According to PBEsol ΔSCF on r2SCAN+rVV10 geometries, a Zn atom (in C2H5Zn; bonded to C, and to 2 O of the surface) of reacted ZnEt2 (split into C2H5Zn (on O) and C2H5 (on Zn)) on hydroxylated wurtzite ZnO(0001), with 5.6 bridging OH per nm² (coverage 0.92 per nm²) (remark: its lab check passed, but had no case like this; the slab has an unscreened polarization field; the slab's own field lowers the top's lines by roughly 0.2 eV against the substrate's; its calibration, in a metal, may not carry over; other products may be lower) has a Zn 2p3/2 core-level binding energy (CLBE, from the surface's pre-adsorption vacuum level, aligned to one measured peak) of 1024.81 eV.